With r2SCAN+rVV10, we obtain for a ZrSi2(001)/TiO2(100) (P4_2/mnm) stack a closest atomic contact across the interface of 1.73 Å and an interfacial dipole energy of -1.09 eV.